DFT results

Crystal & Symmetry & Case & Functional & Result \\
\hline
orthorhombic AuCu$_3$In & No. 74 & - & LDA & near-Fermi-level density of states (DOS, window half-width ≈ 0.2 eV) 0.287 states/eV per atom \\
SrHOBr & C2/m & (010) surface, 8.5 Å film & r²SCAN+D3(BJ) & IP 6.1 eV \\
triclinic BaLa$_8$Ir$_4$ & No. 2 & v$_{Ir}^{0}$ defect (site 1 of 2), periodic cell with 26 atoms & HISS & near-Fermi-level density of states (DOS, window half-width ≈ 0.4 eV) 0.832 states/eV per atom \\
trigonal CoPt & No. 164 & - & MACE-MPA-0 (machine-learned potential) & elastic constant C$_{44}$ 20.78 GPa; ν$_H$ 0.384; speed of sound (longitudinal, polycrystalline) 4.393 km s⁻¹; transverse sound velocity v$_t$ of the polycrystalline aggregate 1.904 km s⁻¹; Debye temperature Θ$_D$ from the average sound velocity 267.1 K \\
Cd7S2Se3Te2 & Cm & Cl substituting for Te (site 1 of 2), 1 in 6 & r2SCAN & ΔE$_{sub}$ -0.1 eV \\
CrB-type YSi & Cmcm & - & PBEsol & near-Fermi-level density of states (DOS, window half-width ≈ 0.4 eV) 0.543 states/eV per atom \\
tetragonal strontium lanthanum gallate(100) surface & No. 107 & 7.7-Å-thick slab & HSE06 & theoretical lowest direct band-gap energy E$_{dir}$ 4.066 eV \\
tetragonal Sr$_5$Bi$_2$O$_2$ & No. 123 & F$_{O}$ defect, on 1 of 8 sublattice sites & r²SCAN+D3(BJ) & ΔE$_{sub}$ 0.0 eV \\